{"compound": "CaSc2AlO", "space_group": "P4/mmm, no. 123", "method": "DFT-r2SCAN", "reflectance (450 nm) [%]": 50, "reflectance (550 nm) [%]": 55, "reflectance (633 nm) [%]": 58, "reflectance (650 nm) [%]": 57}
{"compound": "Ba2MgSbAs", "space_group": "Cmc21", "method": "r2SCAN+rVV10", "bulk modulus [GPa]": 34}
{"compound": "Y8P3NTe4", "space_group": "R-3m, no. 166", "method": "DFT-r2SCAN", "absorption of a small sphere in water (400 to 700 nm) [μm²/μm³]": 11, "absorption of a small sphere in water (700 to 1350 nm) [μm²/μm³]": 12}
{"compound": "Y5Pa2O12", "space_group": "C2/m, no. 12", "method": "r2SCAN shifted to the HSE06 gap", "refractive index at long wavelengths": 2.09, "electronic permittivity": 4.38, "refractive index at 589 nm": 1.73, "birefringence at long wavelengths": 0.315, "birefringence at 589 nm": 0.664, "onset of direct absorption at 1 per μm [eV]": 1.67}
{"compound": "Hf3Rh2CuGaAl2", "space_group": "Amm2", "method": "DFT-r2SCAN", "reflectance (450 nm) [%]": 54, "reflectance (550 nm) [%]": 55, "reflectance (633 nm) [%]": 56, "reflectance (650 nm) [%]": 57}
{"compound": "Hf4Cu2AsP", "space_group": "Pm", "method": "DFT-r2SCAN", "colour CIELAB (L*)": 70, "colour CIELAB (a*)": 2, "colour CIELAB (b*)": -1, "colour CIELAB (C*)": 2}
{"compound": "La3RuAu", "space_group": "Pnma, no. 62", "method": "DFT-r2SCAN", "states at the Fermi level per eV per atom of its element (La 5d)": 0.73, "states at the Fermi level per eV per atom of its element (La 4f)": 0.077, "states at the Fermi level per eV per atom of its element (Ru 4d)": 0.19, "states at the Fermi level per eV per atom of its element (Au 5d)": 0.046}
{"compound": "C12H14ClN5O2S", "space_group": "P-1, no. 2", "method": "r2SCAN+rVV10", "distance to the next valence band [eV]": 0.00}
{"compound": "YCo3Si2", "space_group": "Imma, no. 74", "method": "DFT-r2SCAN", "remark": "metallic, and in good metals electrons carry most of the heat", "bulk over shear modulus": 1.54, "longitudinal sound speed [km/s]": 7.13, "transverse sound speed [km/s]": 4.20, "mean sound speed [km/s]": 4.66, "Debye temperature [K]": 585, "minimum lattice thermal conductivity [W/(m K)]": 1.5}
{"compound": "Ba3YU2O9", "space_group": "Cm, no. 8", "method": "r2SCAN+U", "nearest neighbours (U–O) [Å]": 2.11, "nearest neighbours (Y–O) [Å]": 2.22, "nearest neighbours (Ba–O) [Å]": 2.72}
{"compound": "TaRh2Zn", "space_group": "I4/mmm, no. 139", "method": "DFT-r2SCAN", "shear modulus [GPa]": 94.1, "Young's modulus [GPa]": 249, "Poisson ratio": 0.33, "density [g/cm³]": 12.9, "hydrostatic bulk modulus [GPa]": 238, "universal anisotropy index": 0.89}
{"compound": "C15H18N4O3", "space_group": "P21, no. 4", "method": "r2SCAN+rVV10", "mean electron effective mass [electron masses]": 48.00}
{"compound": "Mg3Pd12Sb", "space_group": "P4/mmm, no. 123", "method": "DFT-r2SCAN", "volume [Å³ per atom]": 15.4}
{"compound": "Hf3Mo", "space_group": "Immm, no. 71", "method": "DFT-r2SCAN", "formation energy [eV per atom]": -0.01}
{"compound": "CaLa5Te8", "space_group": "I-4, no. 82", "method": "r2SCAN+rVV10", "states at the Fermi level per eV per atom of its element (Ca 3d)": 0.21, "states at the Fermi level per eV per atom of its element (La 5d)": 1.02, "states at the Fermi level per eV per atom of its element (La 4f)": 0.31, "states at the Fermi level per eV per atom of its element (Te 5s)": 0.011, "states at the Fermi level per eV per atom of its element (Te 5p)": 0.066}
{"compound": "La4Ag3In2", "space_group": "C2/m, no. 12", "method": "DFT-r2SCAN", "shear modulus [GPa]": 17.3, "Young's modulus [GPa]": 46.3, "Poisson ratio": 0.34, "density [g/cm³]": 7.40, "hydrostatic bulk modulus [GPa]": 46.9, "universal anisotropy index": 0.81}